[PBEsol] LiBaF3 [Pm-3m], +4.5% shear strain between [110] and [001]: energy relative to the unstrained cell = 3.853 meV/atom, shear stress = 2.216 GPa